Calculated properties

Crystal	Space group	Case	Functional	Remark	Result
Cl transfer to the surface (CoCl2* → CoCl* + Cl*) on the Si-terminated CoSi2(111) slab with a preadsorbed H layer of 10.8 atoms nm⁻²	-	supercell area of 1.12 nm²	optB88-vdW//rev-vdW-DF2	this method puts whole depositions too far uphill	energy of reaction with all species adsorbed separately -0.46 eV
H2O2-mediated Ga-N cleavage of cluster Ga(OH)2(H2O)-NHGa(OH)2(H2O) (modelling GaN) in aqueous solution, O-O bond kept	-	3 added explicit waters, c(etchant) = 1 mol/L, via initial addition of the new group to the metal	ωB97M-V/SMD//B3LYP-D4	this method missed its lab check; the metal has fewer neighbors than in many solids, so may react far more easily than its film; the metal may hold too few waters; ωB97M-V's barriers on metals are below measured ones; forms with a further bridge, which can be much lower, were left out	Gibbs energy of activation at 25 °C taken as the largest increase from the reactants or any preceding minimum 76.0 kJ/mol; log10(k_Eyring/s⁻¹) per bond at 25 °C with 1 mol/L etchant -0.5
the gas-phase dissociation ZrCpBr2 → ZrCpBr + Br	-	-	CCSD(T)//ωB97X-D3(BJ)	not checked against measurements	bond strength (BDE, 0 K) 4.48 eV
baddeleyite (ZrO2)	-	F–La complex (F_O–La_Zr), charge +1, spin 1/2, on the O site with 3 Zr at a mean 2.09 Å, about C1 symmetry, nucleus: Zr with 7 O at 2.03 to 2.47 Å, 2.06 Å from the atom with the most spin	DD-PBE0 on HSE06 geometries	a lower, rearranged state exists	quadrupolar coupling constant of ⁹¹Zr 29.2 MHz; local spin population from Voronoi analysis -0.015 electrons
fluorinated bixbyite Y2O3(111), with 3.1 bridging F per nm²	-	C atom (in C2H3O2; bonded to 2 O and C) of reacted acetic acid (split into C2H3O2 (on Y) and H (on O)), coverage 0.52 per nm²	r²SCAN ΔSCF on r²SCAN+rVV10 geometries	not checked against measurements; other products may be lower; less sure, as electrons probably drifted into a level that the hole pulls down	C 1s core-level shift (CLS) from the line of C with bonds to 2 O and to C in gas-phase AcOH -1.76 eV; ΔBE_final-state(C 1s) vs. C bonded to 2 O and C in AcOH(g) -1.81 eV
PH3 adsorbed on graphite(0001)	-	coverage 0.77 per nm², intact	r²SCAN+rVV10	-	net atoms-in-molecules (Bader) charge on the adsorbate 0.00 e; ΔΦ_ads -0.01 eV
amorphous SiO2 with 4.1 OH per nm²	-	reaction O-H* + O-In(OH)2* → (O)2In(OH)* + H2O (condensation; following O-H* + InMe3 → O-InMe2* + CH4 and then O-InMe2* + H2O → O-InMe(OH)* + CH4 and then O-InMe(OH)* + H2O → O-In(OH)2* + CH4; the grafted In is bonded to one O and one OH of the surface), 1.45 nm² cell	r²SCAN+rVV10	one patch of a glass that a learned potential made	highest occupied level of the slab relative to the vacuum level before the reaction -7.63 eV; slab ε_LUMO referenced to the vacuum level (before reaction) -2.72 eV; change in outward dipole moment per cell from the initial surface to the transition state 0.15 e Å
gaseous Se(NEt2)(OH)	-	name: (diethylamido)(hydroxo)selenium	G0W0@ωB97X-D3(BJ)//ωB97X-D3(BJ)	-	E_B of occupied level 7 (numbered from the HOMO, degenerate levels grouped) 13.0 eV; E_B of occupied level 8 (numbered from the HOMO, degenerate levels grouped) 13.3 eV; E_B of occupied level 9 (numbered from the HOMO, degenerate levels grouped) 13.9 eV; E_B of occupied level 10 (numbered from the HOMO, degenerate levels grouped) 14.5 eV; E_B of occupied level 11 (numbered from the HOMO, degenerate levels grouped) 15.7 eV; E_B of occupied level 12 (numbered from the HOMO, degenerate levels grouped) 16.3 eV
C49-TiSi2(021), Si-terminated, with one Si at 5.4 Å depth replaced by Ru	-	a < c < b setting	rev-vdW-DF2	the real surface would probably be partly covered by its own adatoms	Ru z-coordinate relative to the top atoms of the clean slab (positive towards vacuum) -5.64 Å; off-center displacement of Ru 0.53 Å; d_min(Ru–Si) 2.50 Å; d_min(Ru–Ti) 2.62 Å; partial charge on Ru from Bader analysis -0.89 e; maximum host-atom displacement 0.32 Å
diamond cubic Si	Fd-3m	Au on Si's site next to In on Si's site, charge +1, spin 1/2, about Cs symmetry, nucleus: Si with 4 Si at 2.35 to 2.36 Å, 3.76 Å from the atom with the most spin	DD-PBE0 on HSE06 geometries	-	local spin population from Voronoi analysis 0.020 electrons
Ta5N6	P63/mcm	interstitial Y	PBEsol on r²SCAN geometries	not checked against measurements	solution energy of Y relative to bulk Y -0.27 eV
H-terminated diamond(001)-(2×1)	-	neutral Si atom on C's site, 1.01 nm² supercell	HSE06-D3(BJ)//r²SCAN+rVV10	r2SCAN+rVV10 missed its lab check	segregation energy from the ninth to the sixth atomic layer, negative if favourable -0.03 eV